PBEsol predicts that InGa3P3Sb(11-20) (space group P3m1) (8.1 Å film) has a calculated electronic band gap of 1.2 eV.

HSE03 gives a 2D sheet of Mo4ReS8Se2 (space group Cm) (2 layers) a calculated electronic band gap of 0.0 eV.

HSE06 gives IrCo5(10-10) (space group P-62m) (3.8 Å film) a calculated electronic band gap of 0.0 eV.

PBEsol predicts that CoGa2Al6(100) (space group Immm) (8.2 Å film) has a calculated electronic band gap of 0.0 eV.

HISS predicts that the (11-20) surface of Mo2CSi (space group P-6m2) (7.4 Å film) has a calculated electronic band gap of 0.0 eV.

HSE06 gives the (100) surface of Na2BaSiSe4 (space group I-42m) (7.4 Å film) a calculated electronic band gap of 3.2 eV.

r2SCAN+rVV10 predicts that CoAlO4 (space group Cmmm) has a calculated electronic band gap of 0.0 eV.

N12-SX gives a (110)-oriented film of LiCl (about 12 Å thick, with Ag for the outermost Li) a calculated electronic band gap of 3.2 eV.

optB86b-vdW predicts that the (101) surface of TiBi2 (space group I4/mcm) (8.9 Å film) has a calculated electronic band gap of 0.0 eV.

r2SCAN+SOC gives SrSnS2F(100) (space group P4/nmm) (5.8 Å film) a calculated electronic band gap of 0.0 eV.

HSE06 predicts that AlIn4As2Sb3 (space group Cm) has a calculated electronic band gap of 0.5 eV.

PBEsol gives TaSnSe2(11-20) (space group P-6m2) (8.5 Å film) a calculated electronic band gap of 0.0 eV.

HSE06 gives Sr6MgAg(100) (space group I4/mmm) (5.7 Å film) a calculated electronic band gap of 0.0 eV.

HSE06 gives Ti2V2ZnAlC2 (space group Imm2) a calculated electronic band gap of 0.0 eV.

HSE12s predicts that NiPS (space group Pca2_1) has a calculated electronic band gap of 0.0 eV.

Experimentally, bulk LiSn (phase not stated) has a band gap of 0 eV (metallic, no gap). r²SCAN gives the (001) surface of β-LiSn (space group I41/amd) (4.3 Å film) a calculated electronic band gap of 0.0 eV.